Crystal & Space group & Case & Functional & Remark & Result & measured \\
\hline
tetragonal bismuth oxytelluride & No. 139 & - & TM & - & cell volume per atom 20.0 Å3/atom & - \\
SrAg2PbCl6 & R-3 & +0.75% uniaxial strain along [1-100] & HSE06 hybrid DFT & - & cell volume per atom 30.1 Å3/atom & - \\
orthorhombic HfPd3Au2 & No. 65 & - & DFT (PBEsol) & - & density of states within about 0.2 eV of the Fermi energy 0.339 states/eV per atom; modulus of rigidity (Hill average) 73.54 GPa; aggregate Young's modulus Y (VRH) 195.5 GPa; Hill-averaged Poisson ratio 0.329; longitudinal sound velocity vl (polycrystalline) 4.327 km/s; vt (polycrystal) 2.185 km/s & - \\
hexagonal ordered Al0.25In0.75 & No. 194 & - & PET-MAD-S 1.6 (machine-learned potential) & - & formation energy 0.15 eV per atom & - \\
rhombohedral Bi3InS6 & No. 160 & +3% isotropic strain within the (0001) plane & PET-MAD-S 1.6+D3(BJ) (machine-learned potential) & without LO-TO splitting & ω_max(Γ) 263 cm-1 & - \\
Sr2MnO3 & Immm & - & HSE06 hybrid DFT & doubtful: the k-mesh, or the interpolation on it, may be too coarse & total magnetic moment per atom 0.61 μB/atom & - \\
L12 ScIr3 & - & - & DFT (PBEsol) & - & theoretical bandgap energy 0.00 eV & - \\
MnPt & P4/mmm & - & r²SCAN+SOC & - & density of states within about 0.4 eV of the Fermi energy 0.353 states/eV per atom; largest on-site spin moment 4.014 Bohr magnetons; maximum absolute site-resolved orbital moment m_orb 0.022 Bohr magnetons & ordered moment = 4.3 μB (for Mn, neutron diffraction) \\